Simulation summary

PBEsol run on CaCu2In [R-3m] finished: ΔE_f = -0.2 eV per atom
PBEsol run on KCaSbCl6 [P312] finished: ΔE_f = -1.7 eV per atom
r2SCAN run on MnFePtNi [P4mm] (remark: not the ground state) finished: ΔE_f = -0.3 eV per atom
r2SCAN run on Ca2BiTaO6 [Fm-3m] finished: ΔE_f = -2.5 eV per atom
r2SCAN run on PbSnSeTe [P4mm] finished: ΔE_f = -0.4 eV per atom
OFR2 run on Nb2MoIr [P4/mmm] finished: ΔE_f = -0.3 eV per atom
PET-OMAD-S (machine-learned potential) run on RhTi7 [Fm-3m] finished: ΔE_f = -0.1 eV per atom
r2SCAN run on Ir2P3N [P21] finished: ΔE_f = -0.4 eV per atom